Computed values

Task: estimate the r²SCAN result for Ti4Nb2Al3C3 (space group C2/c).
Answer: nearest neighbours (Ti–C) 2.11 Å, nearest neighbours (Nb–C) 2.15 Å and nearest neighbours (Ti–Al) 2.86 Å

Task: estimate the r2SCAN+rVV10 result for BiNi2Te3 (space group C2/m).
Answer: computed band gap 0.00 eV

Q: What does r2SCAN+rVV10 give for Cl6OS6Ta2U (space group P-1)?
A: The net moment is 0.12 μB/atom.

Q: What does r2SCAN shifted to the HSE06 gap give for beta-FSY?
A: The refractive index at 589 nm (across c) is 2.13 and the refractive index at 589 nm (along c) is 2.22.

Task: estimate the HSE06 result for LiCmO2 (space group P21/c).
Answer: computed band gap 4.82 eV

Q: What does r²SCAN give for AmFr3O8P2 (space group P-3m1)?
A: The nearest neighbours (P–O) is 1.52 Å, the nearest neighbours (Am–O) is 2.36 Å and the nearest neighbours (Fr–O) is 3.04 Å.

Q: What does r2SCAN+rVV10 shifted to the HSE06 gap give for Br8Na2NpPb (space group P2/m)?
A: The refractive index at long wavelengths is 1.95, the electronic permittivity is 3.79, the refractive index at 589 nm is 2.03, the birefringence at long wavelengths is 0.098, the birefringence at 589 nm is 0.061 and the onset of direct absorption at 1 per μm is 1.79 eV.

Q: What does r²SCAN give for LaO3Y (space group Ibca)?
A: The mean Bader basin volume (La) is 19.5 Å³, the mean Bader basin volume (Y) is 13.4 Å³ and the mean Bader basin volume (O) is 16.7 Å³.

Q: What does HSE06 give for C16H16NOP (space group P21)?
A: The computed band gap is 3.96 eV.

Task: estimate the r²SCAN result for N8Sc3TaZr4 (space group R-3m).
Answer: computed band gap with spin-orbit coupling 0.00 eV

Task: estimate the r²SCAN result for Al4Ti3Zn2 (space group C2/m).
Answer: colour CIELAB (L*) 71, colour CIELAB (a*) 0.00, colour CIELAB (b*) 2 and colour CIELAB (C*) 2

Q: What does r2SCAN+rVV10 give for MnS4Ta (space group C2/m)?
A: The reflectance (450 nm) is 36 %, the reflectance (550 nm) is 38 %, the reflectance (633 nm) is 36 % and the reflectance (650 nm) is 36 %.